[ωB97M-V//ωB97X-D3(BJ)] gas-phase dissociation RhCp(C2H4)(CO) → RhCp(C2H4) + CO (remark: not checked against measurements; far from the other functionals): dissociation energy at 0 K = 1.92 eV
[ωB97M-V//PBE0-D3(BJ)] gaseous V(tBu)Cl3: multiplicity of the most stable spin state = 2
[PBEsol + defect scattering theory] cobalt monosilicide (CoSi) [P2₁3, cubic], Ir incorporated on the Co sublattice (remark: not checked against measurements; only the initial slope, as a whole at.% may add far less; may not be converged with the cell's size; spin-orbit coupling would change it): dρ_0/dc (c → 0) = 35.5 μΩ cm per at.%
[B3LYP-D4/C-PCM with no outer waters] aqueous [Sn(C6H6O7)(OH)2(H2O)2], distorted octahedral, singlet, ligand bound by 1 alcohol O and 1 carboxyl O, protonated at carboxyl O ×2; ligand, in any protonation state: citrate: highest vibrational wavenumber in the harmonic approximation = 3780 cm-1
[CCSD(T)//ωB97X-D3(BJ)] gaseous Ga(OMe), name: methoxogallium (remark: not checked against measurements): first vertical ionization energy = 9.50 eV, adiabatic IE = 9.13 eV
[ωB97M-V//r2SCAN+rVV10] LaCl3(10-10), reaction La(hfac)2* + Cl* + Hhfac(g) → La(hfac)3* + HCl(g) at a top La atom (originally bonded to 8 Cl), 1.96 nm² cell (remark: not checked against measurements; a state may be metastable): reaction energy of the ligand uptake step = 0.18 eV
[DFT-r2SCAN] ruthenium monoaluminide (RuAl) [Pm3̄m, cubic], Ti on Ru's site at the antiphase boundary on (110), with a shift of 1/2[1-11], after sliding sideways from the ideal structure (remark: not checked against measurements): E_seg at the site nearest the fault plane, negative for binding = 0.017 eV, ΔE_seg (most favorable site near the fault, negative = segregation favored) = -0.042 eV
[r2SCAN+rVV10] fluorinated hexagonal La2O3(0001), with 15.0 F per nm², surface O atom (bonded to 3 La; 2.8 Å below the surface's top heavy atom; one of 2 alike) (remark: one of several forms of this termination; the surface is metastable, as it has a lower form): smallest bonded O–La distance = 2.33 Å, maximum O–La bond length = 2.42 Å
[HSE06 on r2SCAN geometries] amorphous InGaZnO4 of low density (5.53 g/cm³), Ga atom (bonded to 4 O; 3.68 Å from the defect) at interstitial H (charge -1; as H on metal; nearest metals In at 1.8 Å, In at 2.0 Å, In at 3.3 Å, Zn at 3.4 Å and Ga at 3.4 Å) (remark: such values missed their lab check; a learned potential made the glass; usually not the lowest form at this charge): nuclear quadrupole coupling constant C_Q of ⁷¹Ga = 12.8 MHz
[r2SCAN+rVV10] a-HfO₂ (6.7 OH/nm²), reaction O-H* + HfCp2Me2 → O-Hf(C5H5)Me2* + CpH (HfCp2Me2 = bis(cyclopentadienyl)dimethylhafnium) at a full inhibitor layer of butanethiol (bound by BuSH + OH* → C4H9S* + H2O; 3.3 per nm²), 1.19 nm² cell (remark: not checked against measurements; a surface atom is drawn up, over an unknown barrier; one patch of a glass that a learned potential made; the separated products may be too high): ΔE_r for non-interacting reactants going to non-interacting products = 1.01 eV
[ωB97M-V without VV10//ωB97X-D3(BJ)] gaseous IrMe2, name: dimethyliridium (remark: not checked against measurements): mean static electronic polarisability = 11.2 Å3
[r2SCAN-D4//PBE0-D3(BJ)] gas-phase reaction ScCl2I → ScCl2 + I (remark: not checked against measurements): BDE at 298 K = 354.2 kJ/mol
[PBE0-D3(BJ)//ωB97X-D3(BJ)] the gas-phase ion-pair formation e⁻ + Fe(acac) → Fe⁺ + acac⁻ + e⁻, acac: acetylacetonato (remark: not checked against measurements; a ground state's spin is unsure): thermodynamic threshold (T = 0 K) = 8.50 eV
[HSE06-D3//r2SCAN+rVV10] SiCl4 adsorbed on GaN(0001), with three F for every four top Ga atoms, coverage 0.95 per nm², reacted: split into SiCl3 (on F) and Cl (on Ga), 1 Si-Cl bond opened (remark: not checked against measurements; the slab has an unscreened polarization field; other products may be lower): energy change on reactive adsorption of the gas-phase molecule (negative if exothermic) = -1.78 eV
[r2SCAN+rVV10] Mo lattice-matched in-plane to an W(110) substrate: equibiaxial mismatch strain ε_xx = ε_yy relative to the film's own bcc (110) (tensile > 0) = 0.6 %
[r2SCAN+rVV10//rev-vdW-DF2] TiCpCl adsorbed on Al-terminated Al3Ti(110) (remark: the same calculation in rev-vdW-DF2 missed its lab check): formation energy (reference phases: Ti(s), CH₄(g), HCl(g), H₂(g)) = 2.90 eV
[RPBE//rev-vdW-DF2] an adlayer of atomic Al on Co(0001), 0.85 nm² cell (remark: not checked against measurements; lies above a mixture of thinner and denser layers in rev-vdW-DF2): average formation energy per adsorbate at a coverage of 4.7 nm⁻², relative to bulk Al = -0.31 eV, average formation energy per adsorbate at a coverage of 7.1 nm⁻², relative to bulk Al = -0.47 eV, average formation energy per adsorbate at a coverage of 16.5 nm⁻², relative to bulk Al = -0.31 eV
[ωB97M-V//ωB97X-D3(BJ)] gaseous MoCl4Br, name: bromotetrachloromolybdenum (remark: not checked against measurements; far from the other functionals): first vertical ionization energy = 9.46 eV, adiabatic EA = 4.42 eV, VDE (anion) = 4.56 eV
[ωB97M(2)//PBE0-D3(BJ)] the gas-phase reaction ScI2 → ScI + I (remark: not checked against measurements; a ground state's spin is unsure): BDE at 298 K = 365.7 kJ/mol
[B2GP-PLYP-D3(BJ)//ωB97X-D3(BJ)] gas-phase dissociative electron attachment e⁻ + Ni(MeCp)(OH) → Ni(MeCp) + OH⁻ (remark: not checked against measurements): thermodynamic threshold (T = 0 K) = 1.84 eV
[DFT-r2SCAN] S substituting for Cu at the (112)[1-10] symmetric tilt grain boundary in θ-CuAl2, one solute atom per 0.83 nm² (remark: not checked against measurements; the solute relaxes over 1 Å off that site): minimum segregation energy over all sites, relative to a substitutional site in bulk CuAl₂ (negative if bound) = -0.99 eV
[optB88-vdW//r2SCAN+rVV10] a-TiO₂ (4.1 OH/nm²), reaction Ru(tmm)(CO)3 → Ru(tmm)(CO)2* + CO (Ru(tmm)(CO)3 = tricarbonyl(trimethylenemethane)ruthenium) at a full inhibitor layer of 3-hexyne (bound by hexyne + H* → C6H11*; 2.7 per nm²), less one molecule per cell,, 1.46 nm² cell (remark: not checked against measurements; one patch of a glass that a learned potential made; the separated products may be too high): ΔE_r for non-interacting reactants going to non-interacting products = 0.45 eV
[DFT (LDA)] wurtzite GaN alloyed with Sc at 8.33% of the cation sites, (0001) film at +1% biaxial strain, one quasi-random Ga44Sc4N48 cell (remark: not checked against measurements): a = 3.212 Å, c = 5.119 Å
[DD-RSH-CAM] tetragonal magnesium difluoride, O incorporated on the F sublattice (remark: the carriers may be the host's own; a charge may not be stable; this method missed its lab check): most positive stable charge state = 1 e